DFT results

the reaction CO* → C* + O* on Si-terminated Mo3Si(110) precovered with 3.0 CO per nm² (cell cross-section 1.35 nm^2) was studied in harmonic transition-state theory on r2SCAN+rVV10//rev-vdW-DF2 (remark: the same calculation in rev-vdW-DF2 missed its lab check on clean surfaces' barriers), where its log10(kf/s⁻¹) at 200 °C equals -7.9, its log10(kf/s⁻¹) at 300 °C equals -4.5, its log10(kf/s⁻¹) at 400 °C equals -2.0 and its log10 of the backward rate constant in site⁻¹ s⁻¹ at 300 °C and unit coverages equals 0.7.
Within harmonic transition-state theory on rev-vdW-DF2, the reaction Ru(CH3)Cp(CO)2* → Ru(cyclo[CCHCHCHCH])(CH3)(CO)2* + H* on Ru(0001) precovered with 10.1 H per nm² (cell cross-section 1.59 nm^2) (remark: this method missed its lab check on clean surfaces' barriers; the search may have missed a lower arrangement of the layer; may be too fast, as any rise to the separated fragments isn't counted) is found to have a log10(kf/s⁻¹) at 200 °C of 9.7, a log10(kf/s⁻¹) at 300 °C of 10.3, a log10(kf/s⁻¹) at 400 °C of 10.7 and a log₁₀ of the reaction probability per gas-surface collision at 300 °C, without blocking by the layer of 0.0.
the reaction Al(CH3CH(CH2)CH3)3* → Al(CH3CH(CH2)CH3)2* + CH3CH(CH2)CH3* on Al-terminated θ-CuAl2(001) precovered with 1.6 Me-amd per nm² (1.83 nm² cell, Me-amd: N,N'-dimethylacetamidinate) was studied in harmonic transition-state theory on RPBE//rev-vdW-DF2 (remark: may be too fast, as any rise to the separated fragments isn't counted; the reactant is unbound in this method, so this means little), where its log10(kf/s⁻¹) at 200 °C equals 8.2, its log10(kf/s⁻¹) at 300 °C equals 8.9 and its log10(kf/s⁻¹) at 400 °C equals 9.4.
the dissociation of adsorbed CH2CCHCHCHCCH into adsorbed CHCCHCHCHCCH and H on Rh(100) was studied in harmonic transition-state theory on r2SCAN+rVV10//rev-vdW-DF2 (remark: the same calculation in rev-vdW-DF2 missed its lab check on barriers), where its log10(kf/s⁻¹) at 200 °C equals 11.3, its log10(kf/s⁻¹) at 300 °C equals 11.6, its log10(kf/s⁻¹) at 400 °C equals 11.8, its log10 of the backward rate constant in site⁻¹ s⁻¹ at 300 °C and unit coverages equals 6.5 and its reactive sticking coefficient at 300 °C (log10) equals 0.0.